Calculated properties

Task: estimate the LDA result for GeSn2ZnO4 (P4mm).
Answer: theoretical direct gap Eg,dir 1.653 eV